Simulation summary

Crystal & Symmetry & System & Functional & Result \\
\hline
In$_2$GeSTe$_2$ & No. 156 & - & AM05 & density of states within about 0.2 eV of the Fermi energy 0.414 states/eV per atom \\
PdAgO$_2$ & No. 194 & - & DFT-LDA & density of states within about 0.2 eV of the Fermi energy 0.700 states/eV per atom \\
LaRh$_2$In$_2$B & No. 123 & - & HSE06 hybrid DFT & density of states within about 0.2 eV of the Fermi energy 0.480 states/eV per atom \\
La$_2$Cu$_3$Ge & No. 25 & - & DFT (PBEsol) & density of states within about 0.2 eV of the Fermi energy 0.643 states/eV per atom; polycrystalline shear modulus in the Voigt-Reuss-Hill approximation 21.24 GPa; Young's modulus (Voigt–Reuss–Hill average) 58.44 GPa; direction-averaged Drude plasma frequency 3.086 eV; (ρλ)_avg over directions 19.50 10⁻¹⁶ Ω m²; ν (Hill average) 0.376 \\
LuO$_3$ & No. 63 & (001) in-plane biaxial strain of -1% & AM05 & density of states within about 0.2 eV of the Fermi energy 1.082 states/eV per atom \\
TiRu2Ge & Fm-3m & +1.8% shear strain between [110] and [001] & OFR2 & density of states within about 0.2 eV of the Fermi energy 0.045 states/eV per atom; strain-induced change in total energy 1.812 meV atom⁻¹; shear component of the stress tensor 2.213 GPa \\
Ir3Ga2Al & P4/mmm & - & BEEF-vdW & density of states within about 0.2 eV of the Fermi energy 0.387 states/eV per atom \\
Mo2Pb3Sb & Fmm2 & - & rSCAN & density of states within about 0.2 eV of the Fermi energy 0.558 states/eV per atom \\